Simulation summary

TaCl5 on hydroxylated bixbyite In2O3(111) with 3.4 bridging OH per nm², 0.56 intact molecules per nm² by rev-vdW-DF2//r2SCAN+rVV10 (remark: not checked against measurements; a bond of the surface opens) -> adsorption energy E_ads (negative = exothermic) -2.62 eV
PtF6 on Pt(111) by RPBE//rev-vdW-DF2 (remark: the same calculation in rev-vdW-DF2 missed its lab check) -> E_ads (negative if bound) -2.19 eV, E_form (ref. Pt(s), HF(g), H2(g)) 6.38 eV
HNMe2 adsorbed on bare diamond(100), with symmetric dimers (2×1), 0.99 intact molecules per nm² by HSE06-D3//r2SCAN+rVV10 (remark: the same calculation in r2SCAN+rVV10 missed its lab check; electrons probably enter the slab's conduction band, so it's sensitive to the cell and method) -> adsorption energy E_ads (negative = exothermic) -0.96 eV
TiF4/C54-TiSi2(111) (Si termination, F precoverage 13.2 nm⁻²), simulation cell of 1.36 nm² in the surface plane by RPBE//rev-vdW-DF2 (remark: the same calculation in rev-vdW-DF2 missed its lab check on clean surfaces; the surface itself rearranges; the layer rearranges into a lower form than its reference; an adsorbed state may be short-lived; the layer has a lower arrangement that the search missed; the search may have missed a lower arrangement of the layer; may include a further rebuilding of the surface; the layer is metastable) -> E_ads (negative if bound) 0.12 eV, weakening of adsorption relative to the clean surface (positive if weaker) 0.02 eV
atomic N adsorbed on bare tetragonal SrTiO3(001), SrO-ended, coverage 0.83 per nm² by HSE06-D3//r2SCAN+rVV10 (remark: not checked against measurements; the real surface's reconstruction is left out; a bond of the surface opens) -> adsorption energy E_ads (negative = exothermic) -2.32 eV, ΔE_ads relative to ½ N2(g) 2.59 eV
CH3CH2OH adsorbed on Ru(0001) precovered with 2.5 acac per nm², 1.59 nm² cell, acac: acetylacetonate by r2SCAN+rVV10//rev-vdW-DF2 (remark: the same calculation in rev-vdW-DF2 missed its lab check on clean surfaces) -> E_ads (negative if bound) -1.07 eV
Ti(NMe2)4 adsorbed on bare Cu2O(111), 0.81 intact molecules per nm² by HSE06-D3//r2SCAN+rVV10 (remark: not checked against measurements; partly dissociated, with a bond stretched by over 18%) -> adsorption energy E_ads (negative = exothermic) -3.61 eV
Ir(EtCp)(cod) adsorbed on Ir(100), cod: 1,5-cyclooctadiene by rev-vdW-DF2 (remark: this method missed its lab check) -> E_ads (negative if bound) -1.81 eV, E_form (ref. Ir(s), CH4(g), H2(g)) 13.59 eV
adsorbed I atom on Cl-precovered Rh(111), Cl precoverage 7.0 × 10¹⁴ cm⁻², simulation cell of 1.01 nm² in the surface plane by optB88-vdW//rev-vdW-DF2 (remark: the same calculation in rev-vdW-DF2 missed its lab check on clean surfaces) -> E_ads (negative if bound) -2.17 eV, weakening of adsorption relative to the clean surface (positive if weaker) 1.14 eV
SiH3F adsorbed on Ni/Si-terminated NiSi(010) (axes b < a < c) by rev-vdW-DF2 (remark: this method missed its lab check) -> E_ads (negative if bound) -0.90 eV, E_f [HF(g)/SiH4(g)/H2(g) reference] -2.00 eV
(EtCp)2Ru adsorbed on clean Ti(0001), 0.84 intact molecules per nm² by vdW-DF2 (remark: the same calculation in r2SCAN+rVV10 missed its lab check; partly dissociated, with a bond stretched by over 18%; at best metastable, as a reacted form is lower in r2SCAN+rVV10) -> adsorption energy E_ads (negative = exothermic) -3.16 eV
O2 adsorbed on As-S dimer-terminated GaAs(100)-(2×2), 0.78 intact molecules per nm² by HSE06-D3//r2SCAN+rVV10 (remark: not checked against measurements; at best metastable, as a reacted form is lower in r2SCAN+rVV10; a bond of the surface opens) -> adsorption energy E_ads (negative = exothermic) -0.90 eV
Si(OEt)4 adsorbed on hydroxylated rutile SnO2(110), with 4.7 terminal OH and 4.7 bridging OH per nm², coverage 0.78 per nm², intact by rev-vdW-DF2//r2SCAN+rVV10 (remark: not checked against measurements; depends on the slab's thickness) -> adsorption energy E_ads (negative = exothermic) -0.82 eV
Mo(C6H6)2_ad on the Si termination of tetragonal MoSi2(112) already bearing I adatoms at an areal density of 4.8 nm⁻², simulation cell of 1.65 nm² in the surface plane by optB88-vdW//rev-vdW-DF2 (remark: the same calculation in rev-vdW-DF2 missed its lab check on clean surfaces; includes a transfer of charge that depends on the cell, and is probably overstated) -> E_ads (negative if bound) -1.43 eV, weakening of adsorption relative to the clean surface (positive if weaker) -0.28 eV
atomic N adsorbed on zinc-blende ZnS(110), with one H2S for each top Zn, a third of them split into SH and H, adsorbate surface density 0.82 × 10¹⁸ m⁻² by r2SCAN+rVV10 (remark: not checked against measurements; the surface is metastable, as it has a lower form; at best metastable, as a reacted form is lower in r2SCAN+rVV10) -> adsorption energy E_ads (negative = exothermic) -2.11 eV, ΔE_ads relative to ½ N2(g) 2.69 eV
CoCp(CO)2 adsorbed on Si-terminated CoSi2(111) precovered with 8.1 H per nm², simulation cell of 1.49 nm² in the surface plane by r2SCAN+rVV10//rev-vdW-DF2 (remark: the same calculation in rev-vdW-DF2 missed its lab check on clean surfaces; the layer has a lower arrangement that the search missed) -> E_ads (negative if bound) -1.26 eV
F adatom on Si-precovered tetragonal WSi2(112) (Si termination plus 14.5 Si adatoms/nm²), simulation cell of 1.24 nm² in the surface plane by r2SCAN+rVV10//rev-vdW-DF2 (remark: the same calculation in rev-vdW-DF2 missed its lab check on clean surfaces; the surface itself rearranges; the search may have missed a lower arrangement of the layer) -> E_ads (negative if bound) -5.51 eV, weakening of adsorption relative to the clean surface (positive if weaker) 0.10 eV
O3 on the bare (001) surface of anatase TiO2, 0.78 intact molecules per nm² by r2SCAN+rVV10 (remark: the real surface's reconstruction is left out; the surface is metastable, as it has a lower form; at best metastable, as a reacted form is lower in r2SCAN+rVV10; a bond of the surface opens) -> adsorption energy E_ads (negative = exothermic) -1.43 eV
XeF2 adsorbed on bare hexagonal La2O3(0001), coverage 0.83 per nm², intact by ωB97M-V//r2SCAN+rVV10 (remark: not checked against measurements; at best metastable, as a reacted form is lower in r2SCAN+rVV10) -> adsorption energy E_ads (negative = exothermic) -0.57 eV
CH3* on Al-terminated Al3Ti(110) precovered by N(CH3)2* at 3.6 nm⁻², simulation cell of 1.4 nm² in the surface plane by optB88-vdW//rev-vdW-DF2 (remark: the same calculation in rev-vdW-DF2 missed its lab check on clean surfaces) -> E_ads (negative if bound) -2.05 eV, weakening of adsorption relative to the clean surface (positive if weaker) -0.10 eV
CH3CHCH2 adsorbed on Ni-terminated δ-Ni2Si(100) (axes b < a < c) precovered with 13.4 Si per nm², 1.05 nm² cell by rev-vdW-DF2 (remark: this method missed its lab check on clean surfaces; the surface itself rearranges) -> E_ads (negative if bound) -1.77 eV, weakening of adsorption relative to the clean surface (positive if weaker) -0.39 eV
Ni(CH2CHCH2)2 on Al/Ni-terminated NiAl(110) with 12.8 preadsorbed Al atoms/nm², simulation cell of 0.94 nm² in the surface plane by RPBE//rev-vdW-DF2 (remark: the same calculation in rev-vdW-DF2 missed its lab check on clean surfaces; the surface itself rearranges) -> E_ads (negative if bound) -0.84 eV
SiH(NMe2)3 adsorbed on fluorinated β-Ga2O3(010), with 2.9 terminal F and 8.7 bridging F per nm², 0.73 intact molecules per nm² by ωB97M-V//r2SCAN+rVV10 (remark: not checked against measurements; the surface is metastable, as it has a lower form) -> adsorption energy E_ads (negative = exothermic) -2.98 eV
Al(CH3)2Cl adsorbed on Al-terminated γ-TiAl(110) precovered with 4.4 N(CH3)2 per nm², simulation cell of 1.37 nm² in the surface plane by r2SCAN+rVV10//rev-vdW-DF2 (remark: the same calculation in rev-vdW-DF2 missed its lab check on clean surfaces; the slab's lower magnetic state isn't used) -> E_ads (negative if bound) -0.57 eV
SiH4 adsorbed on Mo(321) already carrying 3.0 (CH3)3CN adsorbates per square nanometre, simulation cell of 1.67 nm² in the surface plane by rev-vdW-DF2 (remark: this method missed its lab check on clean surfaces; the layer rearranges into a higher form than its reference, and a lower one may exist; an adsorbed state may be short-lived; it may split as it lands; the layer has a lower arrangement that the search missed; the search may have missed a lower arrangement of the layer) -> E_ads (negative if bound) -1.04 eV
IrCl3 adsorbed on Si-terminated IrSi(011) (axes b < a < c) precovered with 12.7 H per nm², 1.57 nm² cell by optB88-vdW//rev-vdW-DF2 (remark: the same calculation in rev-vdW-DF2 missed its lab check on clean surfaces; it may split as it lands) -> E_ads (negative if bound) -3.93 eV
trifluoroacetylacetone (enol) adsorbed on bare monoclinic ZrO2(-111), coverage 0.75 per nm², intact by ωB97M-V//r2SCAN+rVV10 (remark: not checked against measurements; at best metastable, as a reacted form is lower in r2SCAN+rVV10) -> adsorption energy E_ads (negative = exothermic) -2.59 eV
Ti(OiPr)4 adsorbed on bare In0.5Ga0.5As(110), coverage 0.51 per nm², intact by r2SCAN+rVV10 (remark: this method missed its lab check; the alloy is an ordered stand-in) -> adsorption energy E_ads (negative = exothermic) -1.83 eV
ZrCp(NMe2)3 adsorbed on bare GaN(10-10), 0.55 intact molecules per nm² by rev-vdW-DF2//r2SCAN+rVV10 (remark: not checked against measurements; partly dissociated, with a bond stretched by over 18%) -> adsorption energy E_ads (negative = exothermic) -3.26 eV
ClF3/InP(110) adsorption system with a bare substrate, 0.68 intact molecules per nm² by r2SCAN+rVV10 (remark: this method missed its lab check; at best metastable, as a reacted form is lower in r2SCAN+rVV10) -> adsorption energy E_ads (negative = exothermic) -1.47 eV
Si2Cl6 on the Co/Si-terminated (100) surface of CoSi at an initial CO coverage of 3.4 nm⁻², simulation cell of 1.17 nm² in the surface plane by r2SCAN+rVV10//rev-vdW-DF2 (remark: the same calculation in rev-vdW-DF2 missed its lab check on clean surfaces; the slab's lower magnetic state isn't used) -> E_ads (negative if bound) -1.17 eV
SiH4 adsorbed on Si-terminated MnP-type RhSi(011) (axes b < a < c) precovered with 4.4 PF3 per nm², simulation cell of 1.58 nm² in the surface plane by optB88-vdW//rev-vdW-DF2 (remark: the same calculation in rev-vdW-DF2 missed its lab check on clean surfaces; an adsorbed state may be short-lived; it may split as it lands) -> E_ads (negative if bound) -0.35 eV